| compound | space group | case | method | remark | result |
|---|---|---|---|---|---|
| gold tin antimonide AuSnSb | P3m1, No. 156 | neutral antimony vacancy (VSb), cell size N_atoms = 27 | HSE06 | - | density of states within about 0.4 eV of the Fermi level 0.416 states/eV per atom |
| Zr4SnC2As | P-6m2, No. 187 | phosphorus at the arsenic position (PAs), 1-in-4 replacement | MACE-MPA-0 (machine-learned potential) | - | substitution energy -0.3 eV |
| Au6CuIn3 intermetallic | R-3, No. 148 | palladium at the gold position (PdAu) (next to 5 Au, 1 Cu and 5 In), 1-in-24 replacement | vdW-DF-cx | doubtful: it includes the strain energy of another functional's geometry | substitution energy -0.5 eV |
| thallium iron sulfide Tl2Fe3S4 | C2/m, No. 12 | neutral iron antisite on the thallium site (FeTl), 36-atom supercell, referenced to the pure elements | PBEsol | doubtful: the cells may be in different spin or electronic states, so their differences needn't come from the stated change | formation energy 2.1 eV |
| Ta6Fe7 intermetallic | R-3m, No. 166 | (10-11) surface, 4.1 Å slab | PBEsol | - | net magnetic moment 0.6 μB per atom |
| strontium platinum zinc germanide SrPt2ZnGe | - | film, in (100) orientation,, approximately 9 Å thick, indexed in the unit cell of the ordered structure | BEEF-vdW | doubtful | density of states within about 0.2 eV of the Fermi level 0.455 states/eV per atom |
| BaSrNCl(11-20) | R3m, No. 160 | 11.8 Å slab | HSE12s | - | calculated band gap 1.6 eV |
| Al2B4N5P | R3, No. 146 | nanosheet, 1L | evGW0@r2SCAN | - | calculated smallest direct gap 4.109 eV |
| NiAs-type TiS | - | silver at the titanium position (AgTi), 1-in-18 replacement | r2SCAN+SOC | - | substitution energy 3.2 eV |
| Rh5Ni4 intermetallic | I4/mmm, No. 139 | (001) surface, 5.5 Å slab | PBEsol | - | mean distance to the nearest neighbour 2.500 Å; distance between the film's outermost nuclei 3.535 Å; shortest distance between two atoms 2.484 Å |
| magnesium cadmium zinc oxide Mg3Cd4ZnO8 | Pmm2, No. 25 | neutral cadmium vacancy (VCd) (site 2 of 3), cell size N_atoms = 32 | PBEsol | doubtful: the moment doesn't fit the electron count, so bands are partly filled on this k-mesh | calculated widest gap near the Fermi level 0.840 eV; calculated gap between filled and empty levels 0.000 eV |
| lanthanum copper oxide LaCuO3 | P2_1/c, No. 14 | neutral copper vacancy (VCu), cell size N_atoms = 40 | r2SCAN+D4 | - | net spin moment of the cell 3 μB; largest spin moment on one atom 0.784 μB |
| MgZn5S5Se | Cm, No. 8 | - | PBEsol | - | calculated widest gap near the Fermi level 1.959 eV; calculated gap between filled and empty levels 1.959 eV |
| potassium gold arsenide K3Au3As2 | R-3m, No. 166 | neutral potassium vacancy (VK) (18-fold site), 32-atom supercell, referenced to the pure elements | HSE06 | doubtful: it includes the strain energy of another functional's geometry | formation energy 2.1 eV |
| Pd2GeSi(110) | P4mm, No. 99 | 9.6 Å slab | r2SCAN | - | mean distance to the nearest neighbour 2.462 Å; distance between the film's outermost nuclei 7.514 Å; shortest distance between two atoms 2.399 Å |
| Sc5PtNi4 intermetallic | P4/mmm, No. 123 | (101) surface, 9.3 Å slab | WC | doubtful: it includes the strain energy of another functional's geometry | surface energy 2.1 J/m² |
| PtPd3In4 | R3 | - | mTASK | - | density of states within about 0.4 eV of the Fermi level 0.259 states/eV per atom |
| calcium palladium silicide CaPd3Si2 | Imm2, No. 44 | tantalum at the calcium position (TaCa) (site 2 of 2), 1-in-6 replacement | PBEsol | - | substitution energy 3.4 eV |
| VP2O7 | C2/c, No. 15 | tantalum at the vanadium position (Ta_V), 1-in-4 replacement | r2SCANh | - | net spin moment of the cell 4 μB; largest spin moment on one atom 1.507 μB |
| vanadium sulfide V5S4 | I4/m, No. 87 | (101) surface, 5.9 Å slab | HSE06 | - | calculated band gap 0.0 eV |
| BaSi4O9 | P-6c2 | Bi substituting for Si (6-fold site), 1 in 8 | LDA | - | substitution energy 6.7 eV |
| PbSi5Ge6 | P3m1, No. 156 | neutral germanium vacancy (VGe) (site 2 of 6), 36-atom supercell, referenced to the pure elements | r2SCAN+rVV10 | doubtful: it includes the strain energy of another functional's geometry | formation energy -0.3 eV |
| CdInSbSe | R3m, No. 160 | - | PBEsol | - | shear modulus (Hill average) 17.85 GPa; Young's modulus (Hill average) 47.34 GPa; elastic constant C11 73.81 GPa; elastic constant C12 33.23 GPa; elastic constant C13 28.81 GPa; elastic constant C33 78.47 GPa |
| lanthanum chromium sulfide LaCrS3 | Pnma, No. 62 | (010) surface, 5.7 Å slab | PBEsol | - | net magnetic moment 0.6 μB per atom |